Crystal; Space group; Theory; Result
PtNi2Ga; P4/mmm; r2SCAN; "density of states within about 0.2 eV of the Fermi level 0.501 states/eV per atom; mean Fermi velocity 3.420 10⁵ m/s; spin polarisation near the Fermi level -53.84 %; largest spin moment on one atom 0.505 μB"
HgZn3S3Se; R3m; PBEsol; mean electron effective mass 0.11 m_e